Calculated properties

Within r²SCAN, Br at the Σ5 (210)[001] symmetric tilt grain boundary in bcc Mo (one solute atom per 0.89 nm²) (remark: not checked against measurements) is found to have an E(solute at its as-cleaved free-surface site) − E(solute on a substitutional site in bulk Mo) of -6.31 eV.
Within r²SCAN, Fe at the coincidence interface of Mo(001) with TiN(001) (one solute atom per 0.79 nm², matched at 8:9 surface cells, rotated by 45°, TiN strained by -0.7% and -0.7%) (remark: not checked against measurements; an idealized interface, with no sites tried inside the TiN) is found to have a free-surface segregation energy in molybdenum, solute on the Mo fracture surface, referenced to a bulk substitutional site (negative if bound) of -0.80 eV.
Within r²SCAN, zirconium at the coincidence-lattice interface of molybdenum (110) with the (0001) face of β-phase Si$_3$N$_4$ (one solute atom per 1.05 nm², matched at 15:2 surface cells, rotated by 19.5°, Si3N4 strained by 3.6% and 1.5%) (remark: not checked against measurements; an idealized interface, with no sites tried inside the Si3N4; the fracture surfaces are metastable; the parted face has a broken bond, near which the guest sits; includes a transfer of charge that parted faces wouldn't have) is found to have a free-surface segregation energy of a substitutional solute in bulk molybdenum, segregated to the Si$_3$N$_4$ fracture surface (negative if bound) of -3.52 eV.